Simulation summary

* Mo2WNi3P3 (space group Amm2): GGA-PBEsol formation enthalpy -0.6 eV per atom
* SnTiHfS6, neutral titanium monovacancy in a sheet, 36-atom cell: HISS+SOC electron affinity χ 5.4 eV
* Bi2Sb2STe5 (space group P2/m), sheet, 1 layer: LDA theoretical lowest direct bandgap 1.020 eV
* NiBa4O6 (space group #167), neutral barium monovacancy (6-fold site), 44-atom cell: DD-PBE0 theoretical largest E_g near the Fermi energy 1.819 eV, theoretical E_LUMO − E_HOMO 0.026 eV, total spin moment per cell 2 μ_B, largest atomic spin magnetic moment 0.314 μ_B
* bct elemental tin (space group #139), (101)-oriented surface, 10.3 Å film: r²SCAN γ_surf 0.3 J/m² [experiment: Sn (I41/amd): mean surface energy 0.685 J/m² (solid-vapour, at the melting point)]
* TiPd4Al3 (space group R-3m): AM05 D(E) averaged from about 0.4 eV below to about 0.4 eV above E_F 0.557 states/eV per atom
* Sc5RbTe4Se4 (space group #8): GGA-PBEsol formation enthalpy -1.5 eV per atom
* VPbAsO6 (space group #149), (11-20)-oriented surface, 10.0 Å film: HISS+SOC theoretical lowest direct bandgap 3.470 eV
* CdHg2STe2 (space group C2), neutral Cd vacancy, 24-atom cell, from the pure elements: r2SCAN+D4 (remark: doubtful: it includes the strain energy of another functional's geometry) defect formation energy 2.7 eV
* Ga12FeY4 (space group #229): HSE (remark: doubtful) D(E) averaged from about 0.4 eV below to about 0.4 eV above E_F 0.244 states/eV per atom, spin polarization near the Fermi level -18.53 %
* In3MoZr4 (space group #123), neutral indium monovacancy (13-fold site), 32-atom cell: r²SCAN D(E) averaged from about 0.4 eV below to about 0.4 eV above E_F 0.602 states/eV per atom
* ZnHg2Cd2Te5 (space group #119): r2SCAN+D3(BJ)-ATM hole effective mass (harmonic mean over directions) 0.114 m0
* Hg3Cd3SeTe5 (space group #1), neutral cadmium monovacancy (site 3 of 3), 24-atom cell, from the pure elements: PET-OMat-S (machine-learned potential) defect formation energy 2.2 eV
* Cs6Sn2Bi3Sb3 (space group P1): r²SCAN theoretical band gap E_g 0.0 eV
* potassium manganate(VII) (KMnO4), (001) slab, about 11 Å thick, with S for the outermost O: GGA-PBEsol IP 6.3 eV
* Ta3SrO6 (space group #160): rMS-RPBEl D(E) averaged from about 0.4 eV below to about 0.4 eV above E_F 0.402 states/eV per atom